DFT results

Task: estimate the r2SCAN result for lithium hexafluorohafnate (Li2HfF6) (P-31m, No. 162).
Answer: clamped-ion permittivity ε∞ computed with the r2SCAN functional 2.23

Q: What does r2SCAN give for CsLuF4 (Cmcm, No. 63)?
A: The density is 5.11 g/cm³, the E_hull (compound itself excluded from the hull) is 13 meV atom⁻¹ and the cohesion energy is 5.34 eV per atom.

Task: estimate the r2SCAN+rVV10 result for Cd2SbI (I-42d).
Answer: V/N 37 Å3/atom

Q: What does r2SCAN give for Na5As2H (P4mm)?
A: The V/N is 22 Å3/atom.

Task: estimate the isotropic Eliashberg theory in PBEsol result for YPt5Al2 (I4/mmm, No. 139).
Answer: superconducting transition temperature from isotropic Eliashberg theory 0.0 K

Task: estimate the the Bethe-Salpeter equation (on r2SCAN's bands) result for In(NH3)2F3 (C2/m, No. 12).
Answer: total oscillator strength of the lowest bright exciton 3.35 per nm³, exciton singlet–triplet splitting 691.6 meV, polarization-maximized oscillator strength of the lowest bright excitonic transition 10.0 per nm³, Bethe-Salpeter binding energy Eb of the first singlet exciton 1.261 eV and energy of the first bright exciton relative to the lowest singlet 241 meV

Q: What does r2SCAN give for YAsS (P4/nmm)?
A: The V/N is 21 Å3/atom.

Q: What does r2SCAN+rVV10 give for Rb2SeCl6 (Fm-3m, No. 225)?
A: The electron DOS mass is 1.36 m₀, the effective electron mass mn* in the direction of lowest mass is 0.55 m₀, the electron effective mass in the heaviest direction is 0.55 m₀, the energy of the next band above the CBM at the same k-point, relative to the CBM is 1.19 eV, the valence-band DOS effective mass is 8.94 m₀ and the mh* along the lightest direction is 2.27 m₀.

Task: estimate the r2SCAN result for Ga6S7 (P3m1) (remark: without LO-TO splitting).
Answer: highest phonon wavenumber at q = 0 (without LO–TO splitting) 450 cm⁻¹

Task: estimate the PBE with spin-orbit coupling, by independent particles and with the shift to HSE06's gap result for CsRbPb2Br6 (I-42m, No. 121) (gap: HSE06, wavelength: 589, thickness: 500).
Answer: high-frequency dielectric constant in the independent-particle approximation with spin-orbit coupling 4.79

Task: estimate the DD-r2SCANH with spin-orbit coupling result for Zn2(NH2)F3 (Pnma, No. 62).
Answer: computed band gap Eg 6.2 eV

In the lab, PdTe2 (P-3m1) shows a formation enthalpy of -75.75 kJ/mol, or -0.2617 eV/atom (298.15 K, solution calorimetry).
Q: What does rev-vdW-DF2 give for PdTe2 (P-3m1)?
A: The E_f is -0.3 eV per atom.

Q: What does r2SCAN give for CuPaCl6 (R-3, No. 148)?
A: The density is 4.06 g/cm³, the E_hull (compound itself excluded from the hull) is 4 meV atom⁻¹ and the cohesion energy is 3.99 eV per atom.

Q: What does r2SCAN give for K2ZrWO6 (Fm-3m, No. 225)?
A: The magnetization M is 0.0 μB per atom.

Task: estimate the r2SCAN+rVV10 result for CrSeS (C2/m, No. 12).
Answer: maximum atomic magnetic moment μ_max 2.78 μB, magnetization 0.00 T and energy change from FM to the most stable non-FM ordering -27 meV per magnetic atom

Task: estimate the r2SCAN result for CuInCl2 (I-4m2, No. 119) (remark: without LO-TO splitting).
Answer: highest phonon wavenumber at q = 0 (without LO–TO splitting) 208 cm⁻¹

Task: estimate the the Bethe-Salpeter equation (on r2SCAN's bands) result for KLiS (P4/nmm) (gap: G0W0).
Answer: Bethe-Salpeter binding energy Eb of the first singlet exciton 0.441 eV, energy offset ΔE of the lowest optically bright exciton from the lowest singlet state 0.000 meV, energy spacing from the lowest singlet exciton (S1) to the first nondark one 0.000 meV, total oscillator strength of the lowest bright exciton 3.12 per nm³, polarization-maximized oscillator strength of the lowest bright excitonic transition 4.7 per nm³ and exciton singlet–triplet splitting 63.0 meV

Q: What does r2SCAN give for sodium bismuth titanate (NaBiTi2O6) (P1, No. 1) (remark: without LO-TO splitting)?
A: The highest phonon wavenumber at q = 0 (without LO–TO splitting) is 888 cm⁻¹.

Task: estimate the PBEsol result for MgSiH6 (R-3).
Answer: density 1.48 g/cm³

Task: estimate the r2SCAN result for Ca2ZnP2 (Pmmn, No. 59) (remark: without LO-TO splitting).
Answer: highest phonon wavenumber at q = 0 (without LO–TO splitting) 343 cm⁻¹

Task: estimate the r2SCAN+rVV10 result for Y3C3SCl (C2/m, No. 12).
Answer: transport spin polarisation Pt (negative for minority spin) 0.0 %, √⟨v_F²⟩ 6.71 10⁵ m/s, minimum plasma frequency over all directions 0.28 eV, resistivity–MFP product 23.4 10⁻¹⁶ Ω m², minimum ρλ over the transport axes 11.8 10⁻¹⁶ Ω m² and maximum plasma frequency over all directions 5.53 eV

Task: estimate the rev-vdW-DF2 result for niobium oxide dichloride (NbOCl2) (C2, No. 5).
Answer: V/N 20 Å3/atom

Q: What does r2SCAN give for FeIr (Pm-3m, No. 221)?
A: The maximum atomic magnetic moment μ_max is 3.35 μB, the magnetization is 0.00 T, the absolute DOS spin polarization at EF is 0.0 % and the energy change from FM to the most stable non-FM ordering is -138 meV per magnetic atom.

Q: What does Boltzmann equation in PET-MAD (on a structure that the potential relaxed and DFT didn't) give for CuAlTe2 (I-42d) (temperature: 300)?
A: The cutoff MFP giving half of the total lattice thermal conductivity at 300 K by the BTE with a machine-learned force field is 207.3 nm.